the Al3Au2CuHf3(10-10) surface [P-62m, No. 189] (film thickness 17.5 Å) was studied in optPBE-vdW, where its work function equals 4.24 eV.

The (110) surface of Li2MgIn [Fm-3m] (14.1 Å film) was studied in rMS-RPBEl, where its work function equals 3.67 eV.

Within HSE12s, the (10-10) surface of YSc2Al6 [P6/mmm] (13.4 Å film) is found to have a work function of 4.44 eV.

the Ir8Ni2V(100) surface [C2/m, No. 12] (film thickness 13.0 Å) was studied in PBEsol, where its work function equals 4.92 eV.

Within PBEsol, the Ag3MnS4(100) surface [I-42m, No. 121] (film thickness 11.2 Å) is found to have a work function of 5.53 eV.

the AlNTaTi(11-20) surface [P-6m2, No. 187] (film thickness 4.5 Å) was studied in PBEsol, where its work function equals 3.73 eV.

the Ca2Ni(001) surface [Cmcm, No. 63] (film thickness 9.9 Å) was studied in HISS, where its work function equals 2.71 eV.

Within HSE06, the MoTa3(100) surface [C2/m, No. 12] (film thickness 4.6 Å) is found to have a work function of 4.64 eV.